bare WC(0001), ending in W, reaction Hf(NEtMe)4 → Hf(NEtMe)3* + NEtMe* (Hf(NEtMe)4 = tetrakis(ethylmethylamido)hafnium), 0.88 nm² cell by r2SCAN+rVV10 (remark: crowded by its periodic images) -> dTS(Hf–N) of the bond cleaved in the reaction 2.58 angstrom, lower bound on the imaginary frequency along the reaction coordinate at the transition state 185 1/cm